{"formula": "interstitial Si near the interface of SiO2 on Si3N4", "case": "2.3 Å into the amorphous Si3N4 from interface 1, bonded to 2 N at charge +2, bonded to 1 N + 3 Si at charge -2, Fermi level at the VBM of amorphous Si3N4, against Si", "xc": "HISS", "remark": "one site in one model; its rebonding leaves an atom further out short of a bond; not checked against measurements", "defect formation energy in charge state +1 [eV]": -0.33}
{"formula": "an As dangling bond (backed by one Al, one Ga and one In) near the interface of Al2O3 on As-terminated In0.5Ga0.5As(001)", "case": "1.0 Å into the In0.5Ga0.5As from interface 2, the lower As-terminated (001) face of In0.5Ga0.5As against Al2O3, total charge 0, reaction: As• + H2S → As-SH + H", "xc": "LC-ωPBE", "remark": "one path at one site in one model; the released atom ends up bonded, not free; an end point may not be fully relaxed; the end is hardly a minimum; the path dips below its start; not checked against measurements", "EFS − EIS [eV]": -0.49}
{"formula": "clean Si(111)-(2×2) adatom–rest-atom surface", "case": "Cl atom (in ClH2Si; bonded to Si) of reacted SiH2Cl2 (split into ClH2Si (on Si) and Cl (on Si)), 0.65 nm⁻² coverage", "xc": "r2SCAN ΔSCF on r2SCAN+rVV10 geometries", "remark": "not checked against measurements; the real surface's full reconstruction is left out; other products may be lower", "Cl 2p3/2 core-electron binding energy shift (ΔCEBE) relative to Cl bound to Si in an isolated SiH2Cl2 molecule [eV]": -2.01, "initial-state contribution to the chlorine 2p3/2 chemical shift from chlorine bonded to silicon in SiH2Cl2 vapour [eV]": -0.12, "final-state relaxation contribution to the Cl 2p3/2 chemical shift from chlorine bonded to silicon in the free SiH2Cl2 molecule [eV]": -1.89}
{"formula": "reaction Ni(CH2CHCH2)(Cp)* + H* → Ni(Cp)* + CH3CHCH2* on Ni/Si-terminated NiSi(111) precovered with 2.6 H per nm²", "case": "surface cell area 1.16 nm²", "xc": "rev-vdW-DF2", "remark": "this method missed its lab check on clean surfaces' barriers; the layer rearranges into a higher form than its reference, and a lower one may exist; the path may rise further; only an estimate, as no saddle converged", "barrier height from the separately adsorbed reactants [eV]": 0.59}
{"formula": "anatase TiO2", "sg": "I41/amd, #141", "case": "substitutional cobalt on the titanium site, charge 0, spin 1/2, about C2v symmetry, nucleus: Ti with 6 O at 1.92 to 2.00 Å, 3.03 Å from the atom with the most spin, mean of 2 alike", "xc": "DD-PBE0 on HSE06 geometries", "remark": "hardly checked against measurements for such a metal; a lower, rearranged state exists", "⁴⁷Ti Fermi contact term a_iso [MHz]": -2.87, "⁴⁷Ti anisotropic hyperfine coupling b (A∥ = a + 2b) [MHz]": -0.34}
{"formula": "reaction AlI3(g) + 1/4 [CuCl]4(g) → Cu(s) + AlClI2(g) + 1/2 I2(g)", "xc": "CCSD(T) with measured sublimation enthalpies", "298 K reaction enthalpy [eV]": 0.23}
{"formula": "superlattice of alternating (110) layers of rock-salt MgO and ZnO", "case": "2 and 2 cation planes in turn, stress-free, space group Pmmn, pseudocubic axes a ≤ b", "xc": "r2SCAN+rVV10", "remark": "this method missed its lab check", "frequency of the a-polarised soft phonon [cm^-1]": 167, "soft-mode frequency along the b axis [cm^-1]": 167, "ω_soft (E ∥ c) [cm^-1]": 217, "fraction of the a-axis ionic permittivity due to the soft mode": 0.24, "relative weight of the soft mode in the phonon part of the permittivity (E ∥ b)": 0.24, "c-axis soft-mode contribution normalized to the c-axis ionic dielectric constant": 0.19}
{"formula": "otherwise H-capped (2×2) AlN(0001) bearing adatoms of nitrogen", "case": "reaction SiH3* + H* → SiH4(g) (recombinative desorption) at an adatom and the nearest rest atom (N-SiH3 and Al-H), 1.00 nm² surface cell", "xc": "HSE06-D3(BJ)//r2SCAN+rVV10", "remark": "not checked against measurements", "ΔE to the non-interacting products (reaction energy) [eV]": 3.60, "pre-desorption reaction energy (to adsorbed products) [eV]": 2.90, "energy cost of desorbing the gaseous product from the surface [eV]": 0.69}
{"formula": "hexagonal wurtzite Al0.75Sc0.25N with 8.33% anion-site As doping", "case": "zero stress, single Al36Sc12N44As4 SQS, lowest-energy unconstrained switching path found, 48 f.u. reversed", "xc": "r2SCAN+rVV10", "VTS per cation [Å3]": 24.19, "axial ratio c/a of the saddle-point configuration": 1.543, "calculated band gap (at the transition state) [eV]": 1.80}
{"formula": "the reaction cyclo[C(O)CCHCHCHCH]* + O* → cyclo[C(O)CCCHCHCH]* + OH* on Ir(100)", "xc": "harmonic transition-state theory on optB88-vdW//rev-vdW-DF2", "remark": "the same calculation in rev-vdW-DF2 missed its lab check on barriers; the barrier may be too low, as DFT didn't follow the whole path", "log10(kf/s⁻¹) at 200 °C, per site at unit coverages": 3.0, "log10(kf/s⁻¹) at 300 °C, per site at unit coverages": 4.7, "log10(kf/s⁻¹) at 400 °C, per site at unit coverages": 5.9, "log10 kb (s⁻¹ per site, unit coverages) at 300 °C": 3.0}
{"formula": "an extra F atom in amorphous Ta75Si25", "case": "in one cell, at the highest saddle of the easiest endless path, with nearby atoms Ta 2.14, Ta 2.17, Ta 2.29, Ta 2.31 Å away, without zero-point energy", "xc": "RPBE on rescaled r2SCAN geometries", "remark": "not checked against measurements; for H in metallic glasses such barriers are mostly above the measured ones; a learned potential made the glass", "energy barrier to permeation per permeating atom measured from gas-phase F2 [eV]": -0.53}
{"formula": "the gas-phase dissociative ionization e⁻ + BMe2(acac) → BMe(acac)⁺ + CH3 + 2 e⁻", "case": "acac: acetylacetonato", "xc": "B2GP-PLYP-D3(BJ)//ωB97X-D3(BJ)", "remark": "not checked against measurements", "thermodynamic threshold energy at 0 K [eV]": 7.98}